Calculated properties

Task: estimate the r²SCAN+U result for CrB₂O₄ (P2₁/c, #14).
Answer: theoretical band gap 3.00 eV

Q: What does r2SCAN give for GdAg₄In (F4̄3m, #216)?
A: The theoretical band gap is 0.00 eV.

Task: estimate the PBE result for LuFe3B2 (P6/mmm).
Answer: theoretical band gap 0.00 eV

Q: What does rev-vdW-DF2 give for PNH₂I₂ (Cm, #8)?
A: The theoretical band gap is 1.87 eV.

Task: estimate the HSE06 result for AgIn₃Te₅ (P1, #1).
Answer: theoretical band gap 1.29 eV
Experimentally, Ag0.5In1.5Te2.5 (alloy) has a band gap of 0.9 eV (298 K, indirect).

Q: What does r2SCAN give for Cs₂SnI₃Cl₃ (R3m, #160)?
A: The theoretical band gap is 1.30 eV.

Q: What does HSE06 give for Be₁₁C₄N₂ (R3̄m, #166)?
A: The theoretical band gap is 1.77 eV.

Task: estimate the HSE06 result for Ca₂C₃ (Pnnm, #58).
Answer: theoretical band gap 2.26 eV

Task: estimate the HSE06 result for TlI₇ (P2₁/m, #11).
Answer: theoretical band gap 1.75 eV

Task: estimate the r2SCAN result for CaSn₂P₂ (R3̄m, #166).
Answer: theoretical band gap 0.00 eV

Task: estimate the r2SCAN result for LuMo3B8 (P6/mmm).
Answer: theoretical band gap 0.00 eV

Q: What does HSE06 give for BiF₃ (Ama2, #40)?
A: The theoretical band gap is 6.77 eV.